Simulation summary

PBE run on tetragonal NbZr3N4 (space group I4/mmm), neutral V_Zr (site 3 of 3), 32-atom cell finished: average displacement of first-nearest-neighbor atoms away from the defect site = 0.058 Å, maximum atomic displacement in the host lattice = 0.129 Å
r2SCAN run on monoclinic Hf5N5O2 (space group C2/m), neutral V_Hf (next to 5 N and 1 O), 36-atom cell finished: average displacement of first-nearest-neighbor atoms away from the defect site = 0.164 Å, maximum atomic displacement in the host lattice = 0.323 Å
r2SCAN run on orthorhombic PtHfSi (space group Pnma), neutral Pt_Si, 24-atom cell finished: average displacement of first-nearest-neighbor atoms away from the defect site = 0.047 Å, maximum atomic displacement in the host lattice = 0.198 Å
PBEsol run on monoclinic Ag2ScLi2 (space group C2/m), neutral V_Sc, 30-atom cell finished: average displacement of first-nearest-neighbor atoms away from the defect site = -0.145 Å, maximum atomic displacement in the host lattice = 0.507 Å
r2SCAN run on LiGe2N3 (space group Cmc21), neutral Ge vacancy, 36-atom cell finished: average displacement of first-nearest-neighbor atoms away from the defect site = 0.133 Å, maximum atomic displacement in the host lattice = 0.216 Å
PBEsol run on LaYAl2O6 (space group R32), neutral La-on-Y antisite, 40-atom cell finished: average displacement of first-nearest-neighbor atoms away from the defect site = 0.111 Å, maximum atomic displacement in the host lattice = 0.111 Å
PBEsol run on monoclinic AlGa (space group Pm), neutral V_Ga (next to 5 Al and 7 Ga), 32-atom cell finished: average displacement of first-nearest-neighbor atoms away from the defect site = -0.078 Å, maximum atomic displacement in the host lattice = 0.151 Å
r2SCAN run on trigonal AlGa5Sb6 (space group P3m1), neutral V_Ga (site 1 of 5), 36-atom cell finished: average displacement of first-nearest-neighbor atoms away from the defect site = -0.255 Å, maximum atomic displacement in the host lattice = 0.306 Å
r2SCAN run on orthorhombic MoWTa2P4 (space group Amm2), neutral V_Ta (site 1 of 2), 24-atom cell finished: average displacement of first-nearest-neighbor atoms away from the defect site = -0.063 Å, maximum atomic displacement in the host lattice = 0.081 Å
r2SCAN+D3(BJ) run on NbMoS2Se2 (space group P3m1), neutral S vacancy (next to 3 Mo), 24-atom cell finished: average displacement of first-nearest-neighbor atoms away from the defect site = -0.011 Å, maximum atomic displacement in the host lattice = 0.083 Å
r2SCAN run on A15 Nb3Ga (space group Pm-3n), neutral Ga-on-Nb antisite, 32-atom cell finished: average displacement of first-nearest-neighbor atoms away from the defect site = 0.029 Å, maximum atomic displacement in the host lattice = 0.066 Å
PBEsol run on SiC (space group I4/mmm), neutral Si-on-C antisite, under +2% of biaxial strain in the (001) plane, 32-atom cell finished: average displacement of first-nearest-neighbor atoms away from the defect site = 0.176 Å, maximum atomic displacement in the host lattice = 0.177 Å
PBEsol run on trigonal SnGe2S3 (space group P3m1), neutral V_Ge (site 1 of 2), 24-atom cell finished: average displacement of first-nearest-neighbor atoms away from the defect site = 0.107 Å, maximum atomic displacement in the host lattice = 0.190 Å
PBEsol run on Sn3S2Se (space group P-3m1), neutral Sn-on-S antisite, 24-atom cell finished: average displacement of first-nearest-neighbor atoms away from the defect site = 0.036 Å, maximum atomic displacement in the host lattice = 0.100 Å
r2SCAN run on rocksalt ZrN (space group Fm-3m), neutral V_N, 32-atom cell finished: average displacement of first-nearest-neighbor atoms away from the defect site = 0.015 Å, maximum atomic displacement in the host lattice = 0.025 Å
r2SCAN run on TiGeO4 (space group P-421m), neutral O vacancy (next to 2 Ge and 1 Ti), 24-atom cell finished: average displacement of first-nearest-neighbor atoms away from the defect site = -0.023 Å, maximum atomic displacement in the host lattice = 0.336 Å
r2SCAN+D3(BJ) run on monoclinic Pt3TeSSe4 (space group Cm), neutral Te_Pt (next to 2 S and 4 Se), 27-atom cell finished: average displacement of first-nearest-neighbor atoms away from the defect site = 0.220 Å, maximum atomic displacement in the host lattice = 0.329 Å
PBEsol run on rhombohedral AlGaSc2O6 (space group R3), neutral Ga_Al, 40-atom cell finished: average displacement of first-nearest-neighbor atoms away from the defect site = 0.055 Å, maximum atomic displacement in the host lattice = 0.063 Å
PBEsol run on rhombohedral NiPdSi4 (space group R-3m), neutral Ni_Si (next to 1 Ni, 3 Pd and 6 Si), 24-atom cell finished: average displacement of first-nearest-neighbor atoms away from the defect site = -0.026 Å, maximum atomic displacement in the host lattice = 0.346 Å
PBEsol run on trigonal InCu2ScO4 (space group P-3m1), neutral Cu_In, under -1% of biaxial strain in the (0001) plane, 32-atom cell finished: average displacement of first-nearest-neighbor atoms away from the defect site = -0.087 Å, maximum atomic displacement in the host lattice = 0.135 Å
PBE run on tetragonal Mo2Ti2CN (space group I-4m2), neutral V_Ti, 30-atom cell finished: average displacement of first-nearest-neighbor atoms away from the defect site = -0.048 Å, maximum atomic displacement in the host lattice = 0.106 Å
PBE run on trigonal Ge11Si (space group P3m1), neutral Si_Ge (site 8 of 11), 48-atom cell finished: average displacement of first-nearest-neighbor atoms away from the defect site = -0.042 Å, maximum atomic displacement in the host lattice = 0.054 Å
PBE run on rhombohedral Al2GaInO6 (space group R3), neutral In_Ga, 40-atom cell finished: average displacement of first-nearest-neighbor atoms away from the defect site = 0.104 Å, maximum atomic displacement in the host lattice = 0.162 Å
PBEsol run on SiGe (space group Cm), neutral Si vacancy (next to 2 Ge and 2 Si), 36-atom cell finished: average displacement of first-nearest-neighbor atoms away from the defect site = -0.238 Å, maximum atomic displacement in the host lattice = 0.436 Å
PBE run on wurtzite InN (space group P6_3mc), neutral V_N, 36-atom cell finished: average displacement of first-nearest-neighbor atoms away from the defect site = -0.038 Å, maximum atomic displacement in the host lattice = 0.043 Å
PBEsol run on monoclinic Ge5Si (space group Cm), neutral V_Ge (next to 4 Ge), 30-atom cell finished: average displacement of first-nearest-neighbor atoms away from the defect site = -0.362 Å, maximum atomic displacement in the host lattice = 0.470 Å
PBE+D3(BJ) run on trigonal Ga5In3Te3Se5 (space group P3m1), neutral V_Se (site 1 of 5), 48-atom cell finished: average displacement of first-nearest-neighbor atoms away from the defect site = -0.074 Å, maximum atomic displacement in the host lattice = 0.919 Å
PBE run on orthorhombic IrRu2HfO8 (space group Pmmm), neutral V_O (next to 2 Hf and 1 Ir), 24-atom cell finished: average displacement of first-nearest-neighbor atoms away from the defect site = -0.102 Å, maximum atomic displacement in the host lattice = 0.303 Å
PBE+D3(BJ) run on trigonal W4S3Se5 (space group P3m1), neutral Se_W (site 3 of 4), 36-atom cell finished: average displacement of first-nearest-neighbor atoms away from the defect site = 0.134 Å, maximum atomic displacement in the host lattice = 0.185 Å
PBEsol run on rhombohedral Sn3Ge4Si3 (space group R3m), neutral Ge_Sn (next to 1 Ge and 3 Si), 30-atom cell finished: average displacement of first-nearest-neighbor atoms away from the defect site = -0.136 Å, maximum atomic displacement in the host lattice = 0.137 Å
PBEsol run on trigonal Zn5Mg3O8 (space group P3m1), neutral V_Mg (site 2 of 3), 48-atom cell finished: average displacement of first-nearest-neighbor atoms away from the defect site = 0.286 Å, maximum atomic displacement in the host lattice = 0.577 Å
PBE run on LaAlGe (space group I41md), neutral Al-on-Ge antisite, 30-atom cell finished: average displacement of first-nearest-neighbor atoms away from the defect site = 0.007 Å, maximum atomic displacement in the host lattice = 0.027 Å